We ran PBEsol, quasi-harmonic to first order on Ca4Pd7Ge6 [Im-3m] and found that its mean linear thermal expansion at 300 K by PBEsol is 17.5 10⁻⁶/K, its mean linear thermal expansion from 300 to 1000 K by PBEsol is 18.2 10⁻⁶/K, its mean Grüneisen parameter at 300 K by PBEsol is 2.09 and its thermal pressure coefficient at 300 K by PBEsol is 4.67 MPa/K.
When HfOsP [P-62m] is calculated with PBEsol, quasi-harmonic to first order, the mean linear thermal expansion at 300 K by PBEsol is 8.1 10⁻⁶/K, the mean linear thermal expansion from 300 to 1000 K by PBEsol is 8.6 10⁻⁶/K and the mean Grüneisen parameter at 300 K by PBEsol is 2.37.
When LaRuGeSi2 [I4mm] is calculated with PBEsol, quasi-harmonic to first order, the mean linear thermal expansion at 300 K by PBEsol is 8.9 10⁻⁶/K, the mean linear thermal expansion from 300 to 1000 K by PBEsol is 9.6 10⁻⁶/K, the mean Grüneisen parameter at 300 K by PBEsol is 1.52 and the thermal pressure coefficient at 300 K by PBEsol is 3.17 MPa/K.
We ran PBEsol, quasi-harmonic to first order on NaCl-type ytterbium monoarsenide and found that its mean linear thermal expansion at 300 K by PBEsol is 13.6 10⁻⁶/K, its mean linear thermal expansion from 300 to 1000 K by PBEsol is 14.5 10⁻⁶/K, its mean Grüneisen parameter at 300 K by PBEsol is 1.43 and its thermal pressure coefficient at 300 K by PBEsol is 2.60 MPa/K.
We ran PBEsol, quasi-harmonic to first order on LaRh [Pm-3m] and found that its mean linear thermal expansion at 300 K by PBEsol is 10.7 10⁻⁶/K, its mean linear thermal expansion from 300 to 1000 K by PBEsol is 10.8 10⁻⁶/K, its mean Grüneisen parameter at 300 K by PBEsol is 1.65 and its thermal pressure coefficient at 300 K by PBEsol is 3.11 MPa/K.
When SmNbO4 [C2/c] is calculated with PBEsol, quasi-harmonic to first order, the mean linear thermal expansion at 300 K by PBEsol is 10.0 10⁻⁶/K, the mean linear thermal expansion from 300 to 1000 K by PBEsol is 11.1 10⁻⁶/K, the mean Grüneisen parameter at 300 K by PBEsol is 1.66 and the thermal pressure coefficient at 300 K by PBEsol is 4.16 MPa/K.
We ran PBEsol, quasi-harmonic to first order on SrRu4As12 skutterudite and found that its mean linear thermal expansion at 300 K by PBEsol is 8.6 10⁻⁶/K, its mean linear thermal expansion from 300 to 1000 K by PBEsol is 9.3 10⁻⁶/K, its mean Grüneisen parameter at 300 K by PBEsol is 1.58 and its thermal pressure coefficient at 300 K by PBEsol is 3.41 MPa/K.
When ThOsPO [P4/nmm] is calculated with PBEsol, quasi-harmonic to first order, the mean linear thermal expansion at 300 K by PBEsol is 6.9 10⁻⁶/K, the mean linear thermal expansion from 300 to 1000 K by PBEsol is 7.4 10⁻⁶/K and the mean Grüneisen parameter at 300 K by PBEsol is 1.59.
We ran PBEsol, quasi-harmonic to first order on YbCdSn [P-62m] and found that its mean linear thermal expansion at 300 K by PBEsol is 18.0 10⁻⁶/K, its mean Grüneisen parameter at 300 K by PBEsol is 1.73 and its thermal pressure coefficient at 300 K by PBEsol is 2.88 MPa/K.
When Al4CS4 [I-4] is calculated with PBEsol, quasi-harmonic to first order, the mean linear thermal expansion at 300 K by PBEsol is 5.6 10⁻⁶/K, the mean linear thermal expansion from 300 to 1000 K by PBEsol is 6.9 10⁻⁶/K, the mean Grüneisen parameter at 300 K by PBEsol is 0.60 and the thermal pressure coefficient at 300 K by PBEsol is 1.09 MPa/K.
We ran PBEsol, quasi-harmonic to first order on YAl2Si2 [P-3m1] and found that its mean linear thermal expansion at 300 K by PBEsol is 10.1 10⁻⁶/K, its mean linear thermal expansion from 300 to 1000 K by PBEsol is 11.0 10⁻⁶/K, its mean Grüneisen parameter at 300 K by PBEsol is 1.31 and its thermal pressure coefficient at 300 K by PBEsol is 2.45 MPa/K.
When NiSi2P3 [Cmc2_1] is calculated with PBEsol, quasi-harmonic to first order, the mean linear thermal expansion at 300 K by PBEsol is 3.3 10⁻⁶/K, the mean linear thermal expansion from 300 to 1000 K by PBEsol is 4.6 10⁻⁶/K, the mean Grüneisen parameter at 300 K by PBEsol is 0.55 and the thermal pressure coefficient at 300 K by PBEsol is 1.11 MPa/K.
We ran PBEsol, quasi-harmonic to first order on AcRu4P12 [Im-3] and found that its mean linear thermal expansion at 300 K by PBEsol is 6.2 10⁻⁶/K, its mean linear thermal expansion from 300 to 1000 K by PBEsol is 7.1 10⁻⁶/K, its mean Grüneisen parameter at 300 K by PBEsol is 1.41 and its thermal pressure coefficient at 300 K by PBEsol is 3.22 MPa/K.
When Zr2RuSi2 [C2/m] is calculated with PBEsol, quasi-harmonic to first order, the mean linear thermal expansion at 300 K by PBEsol is 6.8 10⁻⁶/K, the mean linear thermal expansion from 300 to 1000 K by PBEsol is 7.4 10⁻⁶/K, the mean Grüneisen parameter at 300 K by PBEsol is 1.53 and the thermal pressure coefficient at 300 K by PBEsol is 3.43 MPa/K.
We ran PBEsol, quasi-harmonic to first order on GaAl4GeSb4 [I-4] and found that its mean linear thermal expansion at 300 K by PBEsol is 4.1 10⁻⁶/K, its mean linear thermal expansion from 300 to 1000 K by PBEsol is 4.8 10⁻⁶/K, its mean Grüneisen parameter at 300 K by PBEsol is 0.47 and its thermal pressure coefficient at 300 K by PBEsol is 0.65 MPa/K.
We ran PBEsol, quasi-harmonic to first order on La3Th5 [Im-3m] and found that its mean linear thermal expansion at 300 K by PBEsol is 12.2 10⁻⁶/K, its mean linear thermal expansion from 300 to 1000 K by PBEsol is 13.2 10⁻⁶/K, its mean Grüneisen parameter at 300 K by PBEsol is 1.17 and its thermal pressure coefficient at 300 K by PBEsol is 1.60 MPa/K.
We ran PBEsol, quasi-harmonic to first order on Ho2AlGe2 [Immm] and found that its mean linear thermal expansion at 300 K by PBEsol is 12.2 10⁻⁶/K, its mean linear thermal expansion from 300 to 1000 K by PBEsol is 12.7 10⁻⁶/K, its mean Grüneisen parameter at 300 K by PBEsol is 1.64 and its thermal pressure coefficient at 300 K by PBEsol is 3.20 MPa/K.
We ran PBEsol, quasi-harmonic to first order on LiTi3N4 [C2/m] and found that its mean linear thermal expansion at 300 K by PBEsol is 9.1 10⁻⁶/K, its mean linear thermal expansion from 300 to 1000 K by PBEsol is 11.1 10⁻⁶/K and its mean Grüneisen parameter at 300 K by PBEsol is 1.94.
We ran PBEsol, quasi-harmonic to first order on Hf7Al6 [R-3m] and found that its mean linear thermal expansion at 300 K by PBEsol is 8.8 10⁻⁶/K, its mean linear thermal expansion from 300 to 1000 K by PBEsol is 9.4 10⁻⁶/K, its mean Grüneisen parameter at 300 K by PBEsol is 1.50 and its thermal pressure coefficient at 300 K by PBEsol is 3.13 MPa/K.
We ran PBEsol, quasi-harmonic to first order on CaSeO2 [P1] and found that its mean linear thermal expansion at 300 K by PBEsol is 21.1 10⁻⁶/K and its mean Grüneisen parameter at 300 K by PBEsol is 0.95.
We ran PBEsol, quasi-harmonic to first order on CaPtSi3 [I4mm] and found that its mean linear thermal expansion at 300 K by PBEsol is 10.6 10⁻⁶/K, its mean linear thermal expansion from 300 to 1000 K by PBEsol is 11.6 10⁻⁶/K, its mean Grüneisen parameter at 300 K by PBEsol is 1.61 and its thermal pressure coefficient at 300 K by PBEsol is 3.46 MPa/K.
We ran PBEsol, quasi-harmonic to first order on Dy2NiAs2 [R-3m] and found that its mean linear thermal expansion at 300 K by PBEsol is 9.6 10⁻⁶/K, its mean linear thermal expansion from 300 to 1000 K by PBEsol is 10.0 10⁻⁶/K, its mean Grüneisen parameter at 300 K by PBEsol is 1.47 and its thermal pressure coefficient at 300 K by PBEsol is 2.94 MPa/K.
When LaAl2Si2 [P-3m1] is calculated with PBEsol, quasi-harmonic to first order, the mean linear thermal expansion at 300 K by PBEsol is 9.9 10⁻⁶/K, the mean linear thermal expansion from 300 to 1000 K by PBEsol is 10.9 10⁻⁶/K and the mean Grüneisen parameter at 300 K by PBEsol is 1.31.
We ran PBEsol, quasi-harmonic to first order on NaBa2BiO [P4/mmm] and found that its mean linear thermal expansion at 300 K by PBEsol is 20.8 10⁻⁶/K and its mean Grüneisen parameter at 300 K by PBEsol is 1.76.
We ran PBEsol, quasi-harmonic to first order on Ca3Ag3Sb2P [P-62m] and found that its mean linear thermal expansion at 300 K by PBEsol is 19.2 10⁻⁶/K and its mean Grüneisen parameter at 300 K by PBEsol is 2.00.
We ran PBEsol, quasi-harmonic to first order on PaTaTc2 [Fm-3m] and found that its mean linear thermal expansion at 300 K by PBEsol is 6.0 10⁻⁶/K, its mean linear thermal expansion from 300 to 1000 K by PBEsol is 6.1 10⁻⁶/K and its mean Grüneisen parameter at 300 K by PBEsol is 1.60.
When Gd2Ni3B6 [Cmmm] is calculated with PBEsol, quasi-harmonic to first order, the mean linear thermal expansion at 300 K by PBEsol is 7.9 10⁻⁶/K, the mean linear thermal expansion from 300 to 1000 K by PBEsol is 9.6 10⁻⁶/K, the mean Grüneisen parameter at 300 K by PBEsol is 1.53 and the thermal pressure coefficient at 300 K by PBEsol is 4.55 MPa/K.
When Pr2MgAu5Zn2 [R-3m] is calculated with PBEsol, quasi-harmonic to first order, the mean linear thermal expansion at 300 K by PBEsol is 16.7 10⁻⁶/K, the mean linear thermal expansion from 300 to 1000 K by PBEsol is 17.1 10⁻⁶/K, the mean Grüneisen parameter at 300 K by PBEsol is 2.35 and the thermal pressure coefficient at 300 K by PBEsol is 4.75 MPa/K.
We ran PBEsol, quasi-harmonic to first order on La3Si2As2 [R-3m] and found that its mean linear thermal expansion at 300 K by PBEsol is 10.8 10⁻⁶/K, its mean linear thermal expansion from 300 to 1000 K by PBEsol is 11.3 10⁻⁶/K, its mean Grüneisen parameter at 300 K by PBEsol is 1.55 and its thermal pressure coefficient at 300 K by PBEsol is 2.44 MPa/K.
We ran PBEsol, quasi-harmonic to first order on niobium hemicarbide [P-3m1] and found that its mean linear thermal expansion at 300 K by PBEsol is 4.5 10⁻⁶/K, its mean linear thermal expansion from 300 to 1000 K by PBEsol is 5.2 10⁻⁶/K and its mean Grüneisen parameter at 300 K by PBEsol is 1.28. In experiments on Nb2C (phase not stated), the linear thermal expansion coefficient is 7 10⁻⁶/K (285 to 463 K).
When filled skutterudite EuRu4P12 is calculated with PBEsol, quasi-harmonic to first order, the mean linear thermal expansion at 300 K by PBEsol is 6.5 10⁻⁶/K, the mean linear thermal expansion from 300 to 1000 K by PBEsol is 7.5 10⁻⁶/K, the mean Grüneisen parameter at 300 K by PBEsol is 1.44 and the thermal pressure coefficient at 300 K by PBEsol is 3.36 MPa/K.
We ran PBEsol, quasi-harmonic to first order on Sc2CSb [P63/mmc] and found that its mean linear thermal expansion at 300 K by PBEsol is 13.5 10⁻⁶/K, its mean linear thermal expansion from 300 to 1000 K by PBEsol is 14.5 10⁻⁶/K, its mean Grüneisen parameter at 300 K by PBEsol is 2.06 and its thermal pressure coefficient at 300 K by PBEsol is 4.20 MPa/K.